Crystal; Symmetry; Case; Method; Remark; Result
palladium selenide (Pd2Se3); No. 166; on the lattice of Pd2Te3; r2SCAN+rVV10; -; "avg. NN distance rNN 2.575 angstrom; mean distance between the selenium site and the 3 closest atoms 2.580 angstrom"
CaZnOS; P63mc; -; RPA@r2SCAN; doubtful: it includes the strain energy of another functional's geometry; formation energy per atom -2.15 eV/atom
Ti-Ru-Al compound TiRuAl2; No. 216; +2.25% biaxial strain in the (111) plane, other dimensions held; DFT (LDA); doubtful: the gap is so narrow that the bands may be inverted; me* 0.36 m_0
Co-Pd-Ni-Au compound CoPd4Ni2Au; No. 99; -; EAM (force field); -; softest optical mode frequency at q = 0 (negative if unstable) 52.27 cm⁻¹